Computed values

F grain-boundary diffusion in fcc Ir along the Σ5 (310)[001] symmetric tilt boundary by r2SCAN meta-GGA (remark: this method missed its lab check) → migration barrier of the pair of substitutional F and a vacancy on Ir sites (along [001]) 1.66 eV, migration barrier of the pair of substitutional F and a vacancy on Ir sites (along [1-30]) 1.62 eV, migration barrier of the interstitial F (along [001]) 2.25 eV, migration barrier of the interstitial F (along [1-30]) 1.38 eV